## model 2 of a 4H-SiC slab with SiO2-covered polar surfaces, C atom (bonded to 4 Si at 1.85 to 1.89 Å; 0.7 Å into the 4H-SiC from the interface at the C face (000-1) of 4H-SiC) in a stack
HSE06 hybrid DFT results
remark: one small model of the interface
intrinsic-atomic-orbital (IAO) charge of C (ground state): -1.11 e